formula	symmetry	case	method	result
CoPt$_2$	Immm	↑↓↑↓ spin order	vdW-DF2	DOS near E$_F$ (about ±0.4 eV) 1.473 states/eV per atom; largest single-site spin moment (m$_{max}$) 1.922 μ_B; ΔE with respect to the parallel-spin start 54.59 meV per Co atom
Al$_2$BiO$_5$	C2/c	in the In$_2$BiO$_5$ lattice	AM05	DOS near E$_F$ (about ±0.4 eV) 0.432 states/eV per atom
La4CuO7	C2/m	-	DFT-PBEsol	DOS near E$_F$ (about ±0.4 eV) 0.063 states/eV per atom
C14 TiCr$_2$	P6$_3$/mmc	-3% (0001) biaxial strain	optB88-vdW	DOS near E$_F$ (about ±0.4 eV) 0.870 states/eV per atom
ZrTiWTe$_6$	P312	-	DFT (LDA)	DOS near E$_F$ (about ±0.4 eV) 0.621 states/eV per atom
Ti2Pt3S3Se7	P3m1	at 4 GPa	GFN1-xTB (tight binding)	DOS near E$_F$ (about ±0.4 eV) 0.961 states/eV per atom
PdSnTeSe$_3$	P2$_1$	uniaxial strain ∥ [010]: -1%	DFT-PBEsol	DOS near E$_F$ (about ±0.4 eV) 0.293 states/eV per atom; strain energy 0.207 meV/atom; uniaxial stress σ (positive in tension) -0.492 GPa
Ti$_4$ZnRh	P4/nmm	pressure: 8 GPa	DFT-r2SCAN	DOS near E$_F$ (about ±0.4 eV) 0.611 states/eV per atom